| crystal | system | functional | remark | result |
|---|---|---|---|---|
| unmodified molybdenum (110) | ordered monolayer of the alcohol C4H10O (R-OH → RO* + ½ H2, R = butyl), 3.58 molecules per nm², 1 per cell | BEEF-vdW on rev-vdW-DF2 geometries | not checked against measurements | reaction energy per molecule (from the uncoated surface and the gas, negative if favourable) -1.65 eV; work function of the uncoated surface 4.79 eV |
| unmodified aluminum (111) | ordered monolayer of the carboxylic acid C12H22O2 (R-COOH → RCOO* + ½ H2, R = undec-10-enyl), 4.84 molecules per nm², 1 per cell | rev-vdW-DF2 | not checked against measurements; a thicker slab binds a little more weakly | reaction energy per molecule (from the uncoated surface and the gas, negative if favourable) -2.58 eV; reaction energy per area (from the uncoated surface and the gas, negative if favourable) -12.5 eV/nm² |
| bare TiN(100) | ordered monolayer of the thiol C7H8S (R-SH → RS* + ½ H2, R = benzyl), 3.2 molecules per nm², 2 per cell | r2SCAN+rVV10 on rev-vdW-DF2 geometries | not checked against measurements | reaction energy per molecule (from the uncoated surface and the gas, negative if favourable) -1.74 eV; work function of the uncoated surface 2.79 eV |
| bare (110) surface of RuAl | ordered monolayer of the carboxylic acid C5H10O2 (R-COOH → RCOO* + ½ H2, R = butyl), 3.19 molecules per nm², 2 per cell | rev-vdW-DF2 | not checked against measurements; r2SCAN+rVV10's magnetism here may be an artefact | reaction energy per molecule (from the uncoated surface and the gas, negative if favourable) -1.65 eV; reaction energy per area (from the uncoated surface and the gas, negative if favourable) -5.3 eV/nm²; work function of the uncoated surface 4.95 eV |
| unmodified gold (111) | ordered monolayer of the carboxylic acid C13H10O2 (R-COOH → RCOO* + ½ H2, R = biphenyl-4-yl), 3.43 molecules per nm², 1 per cell | r2SCAN+rVV10 on rev-vdW-DF2 geometries | not checked against measurements; without the herringbone reconstruction | reaction energy per molecule (from the uncoated surface and the gas, negative if favourable) -0.44 eV; work function of the uncoated surface 5.28 eV |
| bare ZrN(100) | ordered monolayer of the phosphonic acid C4H11O3P (R-PO(OH)2 → RPO3H* + ½ H2, R = butyl), 3.18 molecules per nm², 1 per cell | BEEF-vdW on rev-vdW-DF2 geometries | not checked against measurements | reaction energy per molecule (from the uncoated surface and the gas, negative if favourable) -3.79 eV; work function of the uncoated surface 2.70 eV |
| bare NiAl(110) | ordered monolayer of the thiol C11H24S (R-SH → RS* + ½ H2, R = undecyl), 4.33 molecules per nm², 1 per cell | rev-vdW-DF2 | not checked against measurements | reaction energy per molecule (from the uncoated surface and the gas, negative if favourable) -2.00 eV; reaction energy per area (from the uncoated surface and the gas, negative if favourable) -8.7 eV/nm²; work function of the uncoated surface 4.95 eV |
| bare tetragonal SrTiO3(001), TiO2-ended | ordered monolayer of the sulfonic acid C12H26O3S (R-SO3H → RSO3* + H*, R = dodecyl, H* on a surface anion), 3.3 molecules per nm², 1 per cell | BEEF-vdW on rev-vdW-DF2 geometries | not checked against measurements | reaction energy per molecule (from the uncoated surface and the gas, negative if favourable) -3.11 eV |
| unmodified rhodium (111) | ordered monolayer of the carboxylic acid C5H10O2 (R-COOH → RCOO* + ½ H2, R = butyl), 5.36 molecules per nm², 1 per cell | optB88-vdW on rev-vdW-DF2 geometries | not checked against measurements | reaction energy per molecule (from the uncoated surface and the gas, negative if favourable) -1.33 eV |
| bare Ni(111) | ordered monolayer of the thiol C10H5F17S (R-SH → RS* + ½ H2, R = 1H,1H,2H,2H-perfluorodecyl), 2.4 molecules per nm², 1 per cell | optB88-vdW on rev-vdW-DF2 geometries | not checked against measurements | reaction energy per molecule (from the uncoated surface and the gas, negative if favourable) -2.78 eV |
| bare GaN(10-10) | ordered monolayer of the thiol C11H25NS (R-SH → RS* + H*, R = 11-aminoundecyl, H* on a surface anion), 2.43 molecules per nm², 2 per cell | BEEF-vdW on rev-vdW-DF2 geometries | not checked against measurements | reaction energy per molecule (from the uncoated surface and the gas, negative if favourable) -3.20 eV |
| bare (100) surface of MgO | ordered monolayer of the amine C4H11N (R-NH2 → RNH2*, R = butyl), 3.25 molecules per nm², 2 per cell | r2SCAN+rVV10 on rev-vdW-DF2 geometries | not checked against measurements | reaction energy per molecule (from the uncoated surface and the gas, negative if favourable) -1.03 eV |
| bare Cu(110) | ordered monolayer of the thiol C12H26S (R-SH → RS* + ½ H2, R = dodecyl), 5.58 molecules per nm², 1 per cell | optB88-vdW on rev-vdW-DF2 geometries | not checked against measurements; without the metal adatoms that real thiolates bind; a thicker slab binds a little more weakly | reaction energy per molecule (from the uncoated surface and the gas, negative if favourable) -2.82 eV |
| unmodified ruthenium (10-10) | ordered monolayer of the carboxylic acid C5H10O2 (R-COOH → RCOO* + ½ H2, R = butyl), 4.36 molecules per nm², 1 per cell | optB88-vdW on rev-vdW-DF2 geometries | not checked against measurements | reaction energy per molecule (from the uncoated surface and the gas, negative if favourable) -2.29 eV |
| unmodified tantalum (110) | ordered monolayer of the phosphonic acid C12H24F3O3P (R-PO(OH)2 → RPO3H* + ½ H2, R = 12,12,12-trifluorododecyl), 3.72 molecules per nm², 2 per cell | rev-vdW-DF2 | not checked against measurements | reaction energy per molecule (from the uncoated surface and the gas, negative if favourable) -4.03 eV; reaction energy per area (from the uncoated surface and the gas, negative if favourable) -15.0 eV/nm²; work function of the uncoated surface 5.02 eV |
| bare monoclinic WO3(001) | ordered monolayer of the phosphonic acid C6H2F5O3P (R-PO(OH)2 → RPO3H* + H*, R = pentafluorophenyl, H* on a surface anion), 1.84 molecules per nm², 1 per cell | BEEF-vdW on rev-vdW-DF2 geometries | not checked against measurements; protons moved, so the layer isn't quite the equation's product | reaction energy per molecule (from the uncoated surface and the gas, negative if favourable) -1.66 eV |
| H-passivated diamond(111) surface, with every outermost C atom capped by one H | ordered monolayer of the alkyne C12H5F17 (C-H* + R-C≡CH → C-CH=CHR*, R = 1H,1H,2H,2H-perfluorodecyl), 3.65 molecules per nm², 2 per cell | r2SCAN+rVV10 on rev-vdW-DF2 geometries | not checked against measurements | reaction energy per molecule (from the uncoated surface and the gas, negative if favourable) -2.11 eV |
| H–Ge(111) (one H on each surface Ge) | ordered monolayer of the alkene C6H12 (Ge-H* + R-CH=CH2 → Ge-CH2CH2R*, R = butyl), 4.81 molecules per nm², 2 per cell | optB88-vdW on rev-vdW-DF2 geometries | not checked against measurements | reaction energy per molecule (from the uncoated surface and the gas, negative if favourable) -1.77 eV |
| pristine (110) surface of rutile TiO2 | ordered monolayer of the thiol C6HF5S (R-SH → RS* + H*, R = pentafluorophenyl, H* on a surface anion), 3.49 molecules per nm², 2 per cell | rev-vdW-DF2 | not checked against measurements; sensitive to the slab's thickness; not every molecule is bonded to the surface; protons moved, so the layer isn't quite the equation's product | reaction energy per molecule (from the uncoated surface and the gas, negative if favourable) -1.00 eV; reaction energy per area (from the uncoated surface and the gas, negative if favourable) -3.5 eV/nm² |
| pristine (110) surface of rutile SnO2 | ordered monolayer of the phosphonic acid C10H6F17O3P (R-PO(OH)2 → RPO3H* + H*, R = 1H,1H,2H,2H-perfluorodecyl, H* on a surface anion), 1.86 molecules per nm², 2 per cell | optB88-vdW on rev-vdW-DF2 geometries | not checked against measurements; sensitive to the slab's thickness; protons moved, so the layer isn't quite the equation's product | reaction energy per molecule (from the uncoated surface and the gas, negative if favourable) -4.91 eV |
| bare w-ZnO(10-10) | ordered monolayer of the sulfonic acid C18H38O3S (R-SO3H → RSO3* + H*, R = octadecyl, H* on a surface anion), 2.39 molecules per nm², 2 per cell | optB88-vdW on rev-vdW-DF2 geometries | not checked against measurements | reaction energy per molecule (from the uncoated surface and the gas, negative if favourable) -4.82 eV |
| bare Co(0001) | ordered monolayer of the phosphonic acid C11H26NO3P (R-PO(OH)2 → RPO3H* + ½ H2, R = 11-aminoundecyl), 3.81 molecules per nm², 1 per cell | r2SCAN+rVV10 on rev-vdW-DF2 geometries | not checked against measurements | reaction energy per molecule (from the uncoated surface and the gas, negative if favourable) -2.84 eV; work function of the uncoated surface 5.12 eV |
| unmodified iridium (111) | ordered monolayer of the sulfonic acid C4H10O3S (R-SO3H → RSO3* + ½ H2, R = butyl), 5.24 molecules per nm², 1 per cell | rev-vdW-DF2 | not checked against measurements; a thicker slab probably binds a little more strongly | reaction energy per molecule (from the uncoated surface and the gas, negative if favourable) -1.07 eV; reaction energy per area (from the uncoated surface and the gas, negative if favourable) -5.6 eV/nm² |
| H–Si(110) (one H on each surface Si) | ordered monolayer of the alkyne C8H6 (Si-H* + R-C≡CH → Si-CH=CHR*, R = phenyl), 4.79 molecules per nm², 2 per cell | r2SCAN+rVV10 on rev-vdW-DF2 geometries | not checked against measurements | reaction energy per molecule (from the uncoated surface and the gas, negative if favourable) -2.55 eV |
| bare CoSi2(111), ending in a Si-Co-Si trilayer | ordered monolayer of the carboxylic acid C7H6O2 (R-COOH → RCOO* + ½ H2, R = phenyl), 4.1 molecules per nm², 2 per cell | r2SCAN+rVV10 on rev-vdW-DF2 geometries | not checked against measurements | reaction energy per molecule (from the uncoated surface and the gas, negative if favourable) -1.92 eV; work function of the uncoated surface 5.34 eV |
| bare (10-10) surface of AlN | ordered monolayer of the carboxylic acid C7H5F9O2 (R-COOH → RCOO* + H*, R = 1H,1H,2H,2H-perfluorohexyl, H* on a surface anion), 2.16 molecules per nm², 1 per cell | r2SCAN+rVV10 on rev-vdW-DF2 geometries | not checked against measurements | reaction energy per molecule (from the uncoated surface and the gas, negative if favourable) -5.50 eV |
| pristine m-ZrO2(001) | ordered monolayer of the carboxylic acid C19H38O2 (R-COOH → RCOO* + H*, R = octadecyl, H* on a surface anion), 3.73 molecules per nm², 1 per cell | r2SCAN+rVV10 on rev-vdW-DF2 geometries | not checked against measurements; the surface may rebuild to a lower form; includes a rearrangement of the surface | reaction energy per molecule (from the uncoated surface and the gas, negative if favourable) -3.98 eV |
| bare (110) surface of RuO2 | ordered monolayer of the sulfonic acid C12H26O3S (R-SO3H → RSO3* + H*, R = dodecyl, H* on a surface anion), 3.4 molecules per nm², 2 per cell | r2SCAN+rVV10 on rev-vdW-DF2 geometries | not checked against measurements; r2SCAN+rVV10's magnetism here may be an artefact; without spin, though the layer may be magnetic | reaction energy per molecule (from the uncoated surface and the gas, negative if favourable) -3.73 eV |
| unmodified silver (111) | ordered monolayer of the alkyne C20H38 (R-C≡CH → RCC* + ½ H2, R = octadecyl), 5.56 molecules per nm², 2 per cell | BEEF-vdW on rev-vdW-DF2 geometries | not checked against measurements | reaction energy per molecule (from the uncoated surface and the gas, negative if favourable) -0.79 eV; work function of the uncoated surface 4.65 eV |
| bare α-Al2O3(1-102) | ordered monolayer of the amine C18H39N (R-NH2 → RNH2*, R = octadecyl), 2.74 molecules per nm², 2 per cell | r2SCAN+rVV10 on rev-vdW-DF2 geometries | not checked against measurements | reaction energy per molecule (from the uncoated surface and the gas, negative if favourable) -3.26 eV |
| unmodified rhenium (0001) | ordered monolayer of the carboxylic acid C11H5F17O2 (R-COOH → RCOO* + ½ H2, R = 1H,1H,2H,2H-perfluorodecyl), 3.81 molecules per nm², 1 per cell | optB88-vdW on rev-vdW-DF2 geometries | not checked against measurements | reaction energy per molecule (from the uncoated surface and the gas, negative if favourable) -2.61 eV |
| OH/NH-terminated β-Si3N4(0001) (6.0 and 6.0 nm⁻², respectively) | ordered monolayer of the silanetriol C11H27NO3Si (O-H* + R-Si(OH)3 → O-Si(OH)2R* + H2O, R = 11-aminoundecyl), 4 molecules per nm², 2 per cell | r2SCAN+rVV10 on rev-vdW-DF2 geometries | not checked against measurements; the silanes aren't cross-linked; the uncoated surface has a lower, rebuilt form | reaction energy per molecule (from the uncoated surface and the gas, negative if favourable) -1.40 eV |